First-principles data

- nickel (Ni) (Fm3̄m), freestanding (100) thin film (t = 2.94 nm), 17-layer slab at 300 K, current in the [011] direction: RPBE on rescaled PBEsol geometries (remark: not checked against measurements) width-normalized ballistic conductance at ΔEF = -0.2 eV 55.8 G₀/nm, width-normalized ballistic conductance at ΔEF = -0.1 eV 57.7 G₀/nm, width-normalized ballistic conductance at ΔEF = +0.1 eV 60.3 G₀/nm, width-normalized ballistic conductance at ΔEF = +0.2 eV 52.7 G₀/nm
- Re (P63/mmc), free-standing 1.34 nm thick (0001) film, 6 atomic layers, 300 K, current along [1-100]: r²SCAN (remark: not checked against measurements) width-normalized ballistic conductance at ΔEF = -0.2 eV 24.5 G₀/nm, width-normalized ballistic conductance at ΔEF = -0.1 eV 22.1 G₀/nm, width-normalized ballistic conductance at ΔEF = +0.1 eV 18.3 G₀/nm, width-normalized ballistic conductance at ΔEF = +0.2 eV 16.4 G₀/nm
- cobalt monosilicide (CoSi) (P2₁3), freestanding (100) thin film (t = 1.1 nm), 20 atomic layers, Co/Si termination on both surfaces, each cut 0.87 Å above the next Co/Si layer, ordered N adlayer on the top surface at 5.2 atoms/nm², T = 300 K, transport along the higher-conductance in-plane <100> direction: r²SCAN (remark: not checked against measurements; magnetic here, unlike the bulk, perhaps spuriously; functionals differ widely on its moments; the adsorbed layer is unstable against desorbing as molecules) ballistic conductance per unit width 2.94 G₀/nm, area-normalized ballistic conductance 0.208 ×10¹⁵ S/m², conductance per unit cross section relative to bulk in the ballistic limit 3.17, conductivity relative to bulk at the same constant relaxation time 3.36, G↑/(G↑ + G↓) in the ballistic limit (↑ = majority spin) 58 %, ballistic conductance normalized to the clean-film value in the same crystallographic direction 0.820
- Pt₂Al₃ (P3̄m1), freestanding (101̄0) thin film (t = 1.17 nm), thickness 10 atomic layers, two Al-terminated surfaces, T = 300 K, I ∥ [12̄10]: RPBE on rescaled r2SCAN geometries (remark: not checked against measurements) ballistic conductance per unit width 5.20 G₀/nm, area-normalized ballistic conductance 0.341 ×10¹⁵ S/m², conductance per unit cross section relative to bulk in the ballistic limit 0.720, conductivity relative to bulk at the same constant relaxation time 0.720
- hafnium nitride (HfN) (Fm3̄m), freestanding (111) thin film (t = 1.69 nm), thickness 13 atomic layers, two Hf-terminated surfaces, T = 300 K, I ∥ [12̄1]: PBEsol + non-self-consistent spin-orbit coupling on rescaled r2SCAN geometries (remark: not checked against measurements; functionals differ widely on its moments) ballistic conductance per unit width 17.0 G₀/nm, area-normalized ballistic conductance 0.784 ×10¹⁵ S/m², conductance per unit cross section relative to bulk in the ballistic limit 0.679, conductivity relative to bulk at the same constant relaxation time 0.307
- Al3Sc (Pm-3m), free-standing 3.07 nm thick (111) film, 13 atomic layers, with 3.5 O atoms/nm² adsorbed in an ordered layer on the top face, 300 K, current along [1-21]: RPBE on rescaled r2SCAN geometries (remark: not checked against measurements) ballistic conductance per unit width 14.1 G₀/nm, area-normalized ballistic conductance 0.351 ×10¹⁵ S/m², conductance per unit cross section relative to bulk in the ballistic limit 0.632, conductivity relative to bulk at the same constant relaxation time 0.428, ballistic conductance normalized to the clean-film value in the same crystallographic direction 0.962
- purple plague (AuAl₂) (Fm3̄m), freestanding (100) thin film (t = 1.1 nm), thickness 7 atomic layers, two Al-terminated surfaces, T = 300 K, I ∥ [011]: r²SCAN (remark: not checked against measurements) width-normalized ballistic conductance at ΔEF = -0.2 eV 9.70 G₀/nm, width-normalized ballistic conductance at ΔEF = -0.1 eV 9.88 G₀/nm, width-normalized ballistic conductance at ΔEF = +0.1 eV 9.63 G₀/nm, width-normalized ballistic conductance at ΔEF = +0.2 eV 9.39 G₀/nm
- TiSi2 (Cmcm), free-standing 1.78 nm thick (001) film, 10 atomic layers, 300 K, current along [1-10]: r²SCAN (remark: not checked against measurements) ballistic conductance per unit width 3.16 G₀/nm, area-normalized ballistic conductance 0.137 ×10¹⁵ S/m², conductance per unit cross section relative to bulk in the ballistic limit 0.578, conductivity relative to bulk at the same constant relaxation time 0.382
- tantalum nitride (TaN) (Fm3̄m), freestanding (110) thin film (t = 0.47 nm), 3-layer slab at 300 K, current in the [001] direction: PBEsol + non-self-consistent spin-orbit coupling on rescaled r2SCAN geometries (remark: not checked against measurements; functionals differ widely on its moments) ballistic conductance per unit width 6.31 G₀/nm, area-normalized ballistic conductance 1.05 ×10¹⁵ S/m², conductance per unit cross section relative to bulk in the ballistic limit 0.746, conductivity relative to bulk at the same constant relaxation time 0.430
- Al₂Sc (Fd3̄m), freestanding (100) thin film (t = 1.07 nm), 11-layer slab, both surfaces Al-terminated, T = 300 K, transport along the higher-conductance in-plane <110> direction: PBEsol on rescaled r2SCAN geometries (remark: not checked against measurements) width-normalized ballistic conductance at ΔEF = -0.2 eV 4.74 G₀/nm, width-normalized ballistic conductance at ΔEF = -0.1 eV 5.11 G₀/nm, width-normalized ballistic conductance at ΔEF = +0.1 eV 5.39 G₀/nm, width-normalized ballistic conductance at ΔEF = +0.2 eV 5.88 G₀/nm
- ScAl (Pm3̄m), freestanding (110) thin film (t = 1.43 nm), 6-layer slab at 300 K, current in the [001] direction: RPBE on rescaled r2SCAN geometries (remark: not checked against measurements) ballistic conductance per unit width 6.85 G₀/nm, area-normalized ballistic conductance 0.367 ×10¹⁵ S/m², conductance per unit cross section relative to bulk in the ballistic limit 0.966, conductivity relative to bulk at the same constant relaxation time 0.890
- cobalt (Co) (P6₃/mmc), freestanding (0001) thin film (t = 2.38 nm), 12-layer slab at 300 K, current in the [11̄00] direction: GGA-PBEsol (remark: not checked against measurements) width-normalized ballistic conductance at ΔEF = -0.2 eV 33.1 G₀/nm, width-normalized ballistic conductance at ΔEF = -0.1 eV 33.6 G₀/nm, width-normalized ballistic conductance at ΔEF = +0.1 eV 35.6 G₀/nm, width-normalized ballistic conductance at ΔEF = +0.2 eV 36.9 G₀/nm
- OsAl (Pm3̄m), freestanding (100) thin film (t = 1.95 nm), thickness 13 atomic layers, two Al-terminated surfaces, T = 300 K, I ∥ [011]: PBEsol on rescaled r2SCAN geometries (remark: not checked against measurements) ballistic conductance per unit width 27.1 G₀/nm, area-normalized ballistic conductance 1.08 ×10¹⁵ S/m², conductance per unit cross section relative to bulk in the ballistic limit 0.787, conductivity relative to bulk at the same constant relaxation time 0.737
- tantalum disilicide (TaSi₂) (P6₂22), freestanding (0001) thin film (t = 1.75 nm), 8-layer slab at 300 K, current in the [101̄0] direction: RPBE on rescaled r2SCAN geometries (remark: not checked against measurements) width-normalized ballistic conductance at ΔEF = -0.2 eV 8.56 G₀/nm, width-normalized ballistic conductance at ΔEF = -0.1 eV 9.99 G₀/nm, width-normalized ballistic conductance at ΔEF = +0.1 eV 10.4 G₀/nm, width-normalized ballistic conductance at ΔEF = +0.2 eV 10.2 G₀/nm
- Ru2Al3 (I4/mmm), free-standing 0.22 nm thick (110) film, 1 atomic layer, 300 K, current along [1-1-1]: PBEsol on rescaled r2SCAN geometries (remark: not checked against measurements) ballistic conductance per unit width 2.45 G₀/nm, area-normalized ballistic conductance 0.872 ×10¹⁵ S/m², conductance per unit cross section relative to bulk in the ballistic limit 2.63, conductivity relative to bulk at the same constant relaxation time 2.49, fraction of the ballistic conductance carried by the more conductive spin channel 50 %
- Os (P63/mmc), free-standing 3.01 nm thick (11-20) film, 22 atomic layers, 300 K, current along [0001]: RPBE on rescaled r2SCAN geometries (remark: not checked against measurements; functionals differ widely on its moments) width-normalized ballistic conductance at ΔEF = -0.2 eV 39.4 G₀/nm, width-normalized ballistic conductance at ΔEF = -0.1 eV 37.9 G₀/nm, width-normalized ballistic conductance at ΔEF = +0.1 eV 38.7 G₀/nm, width-normalized ballistic conductance at ΔEF = +0.2 eV 37.4 G₀/nm
- Os₂Al₃ (I4/mmm), freestanding (110) thin film (t = 1.1 nm), 5-layer slab at 300 K, current in the [11̄1̄] direction: r²SCAN (remark: not checked against measurements) ballistic conductance per unit width 6.84 G₀/nm, area-normalized ballistic conductance 0.483 ×10¹⁵ S/m², conductance per unit cross section relative to bulk in the ballistic limit 1.61, conductivity relative to bulk at the same constant relaxation time 1.18
- zirconium disilicide (ZrSi₂) (Cmcm), freestanding (001) thin film (t = 0.55 nm), 3-layer slab at 300 K, current in the [100] direction: r²SCAN (remark: not checked against measurements) width-normalized ballistic conductance at ΔEF = -0.2 eV 4.81 G₀/nm, width-normalized ballistic conductance at ΔEF = -0.1 eV 4.97 G₀/nm, width-normalized ballistic conductance at ΔEF = +0.1 eV 5.36 G₀/nm, width-normalized ballistic conductance at ΔEF = +0.2 eV 5.06 G₀/nm
- tantalum phosphide (TaP) (I4₁md), freestanding (001) thin film (t = 2.85 nm), Ta-terminated upper face, dissimilar lower face, 20 atomic layers, 300 K, current flow along the in-plane <100> axis of lower conductance: PBEsol on rescaled r2SCAN geometries (remark: not checked against measurements; functionals differ widely on its moments) ballistic conductance per unit width 9.75 G₀/nm, area-normalized ballistic conductance 0.267 ×10¹⁵ S/m², conductance per unit cross section relative to bulk in the ballistic limit 5.23, conductivity relative to bulk at the same constant relaxation time 3.57
- TaAs (I41md), free-standing 0.59 nm thick (001) film, 4 atomic layers, unlike faces with the top one Ta-terminated, with 8.4 F atoms/nm² adsorbed in an ordered layer on the top face, 300 K, current along the less conductive in-plane <100> axis: PBEsol on rescaled r2SCAN geometries (remark: not checked against measurements) width-normalized ballistic conductance at ΔEF = -0.2 eV 3.58 G₀/nm, width-normalized ballistic conductance at ΔEF = -0.1 eV 3.74 G₀/nm, width-normalized ballistic conductance at ΔEF = +0.1 eV 3.79 G₀/nm, width-normalized ballistic conductance at ΔEF = +0.2 eV 2.89 G₀/nm
- Ta2Si (I4/mcm), free-standing 0.39 nm thick (101) film, 6 atomic layers, both faces Ta-terminated and cut 0.34 Å above the next Si layer, 300 K, current along [010]: RPBE on rescaled r2SCAN geometries (remark: not checked against measurements) width-normalized ballistic conductance at ΔEF = -0.2 eV 4.47 G₀/nm, width-normalized ballistic conductance at ΔEF = -0.1 eV 3.91 G₀/nm, width-normalized ballistic conductance at ΔEF = +0.1 eV 3.16 G₀/nm, width-normalized ballistic conductance at ΔEF = +0.2 eV 2.67 G₀/nm
- Ti (P63/mmc), free-standing 2.9 nm thick (10-11) film, 26 atomic layers, both faces Ti-terminated and cut 0.37 Å above the next layer, 300 K, current along [11-2-3]: PBEsol on rescaled r2SCAN geometries (remark: not checked against measurements; functionals differ widely on its moments) width-normalized ballistic conductance at ΔEF = -0.2 eV 13.8 G₀/nm, width-normalized ballistic conductance at ΔEF = -0.1 eV 14.8 G₀/nm, width-normalized ballistic conductance at ΔEF = +0.1 eV 17.5 G₀/nm, width-normalized ballistic conductance at ΔEF = +0.2 eV 18.5 G₀/nm
- titanium trialuminide (Al₃Ti) (I4/mmm), freestanding (101) thin film (t = 1.83 nm), D0₂₂ structure, 21 atomic layers, Al-terminated on both faces with the cut 0.87 Å above the next Al layer, 300 K, current along [11̄1̄]: r²SCAN (remark: not checked against measurements) ballistic conductance per unit width 9.36 G₀/nm, area-normalized ballistic conductance 0.396 ×10¹⁵ S/m², conductance per unit cross section relative to bulk in the ballistic limit 0.768, conductivity relative to bulk at the same constant relaxation time 0.605
- molybdenum disilicide (MoSi₂) (I4/mmm), freestanding (101) thin film (t = 1.19 nm), conduction along [010] at 300 K, slab of 12 atomic layers cleaved to leave Si 0.99 Å above the underlying Mo plane on each face, ordered array of 7.4 O adatoms per nm² on the upper face: r²SCAN (remark: not checked against measurements) width-normalized ballistic conductance at ΔEF = -0.2 eV 8.37 G₀/nm, width-normalized ballistic conductance at ΔEF = -0.1 eV 8.33 G₀/nm, width-normalized ballistic conductance at ΔEF = +0.1 eV 5.59 G₀/nm, width-normalized ballistic conductance at ΔEF = +0.2 eV 5.56 G₀/nm
- tungsten carbide (WC) (P6̄m2), freestanding (0001) thin film (t = 0.71 nm), thickness 5 atomic layers, two W-terminated surfaces, plus an ordered top-side O adlayer, areal density 6.8 at./nm², T = 300 K, I ∥ [11̄00]: r²SCAN (remark: not checked against measurements) width-normalized ballistic conductance at ΔEF = -0.2 eV 4.69 G₀/nm, width-normalized ballistic conductance at ΔEF = -0.1 eV 4.49 G₀/nm, width-normalized ballistic conductance at ΔEF = +0.1 eV 3.81 G₀/nm, width-normalized ballistic conductance at ΔEF = +0.2 eV 3.57 G₀/nm
- Al3Hf (I4/mmm), free-standing 1.11 nm thick (001) film, D022 structure, 5 atomic layers, both faces Al-terminated, 300 K, current along [110]: PBEsol on rescaled r2SCAN geometries (remark: not checked against measurements) ballistic conductance per unit width 6.62 G₀/nm, area-normalized ballistic conductance 0.464 ×10¹⁵ S/m², conductance per unit cross section relative to bulk in the ballistic limit 1.00, conductivity relative to bulk at the same constant relaxation time 0.700
- IrAl (Pm3̄m), freestanding (111) thin film (t = 0.43 nm), thickness 5 atomic layers, two Al-terminated surfaces, T = 300 K, I ∥ [12̄1]: PBEsol on rescaled r2SCAN geometries (remark: not checked against measurements) ballistic conductance per unit width 3.66 G₀/nm, area-normalized ballistic conductance 0.658 ×10¹⁵ S/m², conductance per unit cross section relative to bulk in the ballistic limit 2.02, conductivity relative to bulk at the same constant relaxation time 0.976
- iridium (Ir) (Fm3̄m), freestanding (110) thin film (t = 3.95 nm), 29-layer slab at 300 K, current in the [001] direction: PBEsol on rescaled r2SCAN geometries (remark: not checked against measurements; a lower magnetic state may have been missed) ballistic conductance per unit width 67.8 G₀/nm, area-normalized ballistic conductance 1.34 ×10¹⁵ S/m², conductance per unit cross section relative to bulk in the ballistic limit 0.649, conductivity relative to bulk at the same constant relaxation time 0.428
- PtAl (P2₁3), freestanding (100) thin film (t = 1.22 nm), 10-atomic-layer slab, both sides Al/Pt-terminated and cleaved 0.92 Å above the next Al/Pt plane, top side covered by an ordered N overlayer (4.2 atoms nm⁻²), at 300 K, current parallel to the less conductive in-plane <100> axis: RPBE on rescaled r2SCAN geometries (remark: not checked against measurements) ballistic conductance per unit width 3.46 G₀/nm, area-normalized ballistic conductance 0.217 ×10¹⁵ S/m², conductance per unit cross section relative to bulk in the ballistic limit 0.935, conductivity relative to bulk at the same constant relaxation time 0.738, ballistic conductance normalized to the clean-film value in the same crystallographic direction 0.677
- Pt2Si (I4/mmm), free-standing 0.33 nm thick (101) film, 3 atomic layers, both faces Pt-terminated and cut 0.82 Å above the next Si layer, 300 K, current along [010]: PBEsol + non-self-consistent spin-orbit coupling on rescaled r2SCAN geometries (remark: not checked against measurements) ballistic conductance per unit width 3.56 G₀/nm, area-normalized ballistic conductance 0.842 ×10¹⁵ S/m², conductance per unit cross section relative to bulk in the ballistic limit 1.75, conductivity relative to bulk at the same constant relaxation time 1.23
- ditantalum nitride (Ta₂N) (P3̄m1), freestanding (011̄1) thin film (t = 1.17 nm), slab of 15 atomic planes cleaved to leave Ta 0.18 Å above the underlying N plane on each face, conduction along [21̄1̄0] at 300 K: PBEsol on rescaled r2SCAN geometries (remark: not checked against measurements) ballistic conductance per unit width 9.94 G₀/nm, area-normalized ballistic conductance 0.661 ×10¹⁵ S/m², conductance per unit cross section relative to bulk in the ballistic limit 0.956, conductivity relative to bulk at the same constant relaxation time 0.661
- osmium monosilicide (OsSi) (Pm3̄m), freestanding (110) thin film (t = 2.29 nm), 11-layer slab at 300 K, current in the [001] direction: PBEsol + non-self-consistent spin-orbit coupling on rescaled r2SCAN geometries (remark: not checked against measurements) ballistic conductance per unit width 14.7 G₀/nm, area-normalized ballistic conductance 0.497 ×10¹⁵ S/m², conductance per unit cross section relative to bulk in the ballistic limit 1.40, conductivity relative to bulk at the same constant relaxation time 0.868